LaYCoCu in Amm2, orthorhombic by r2SCAN => volume 22.6 Å³/atom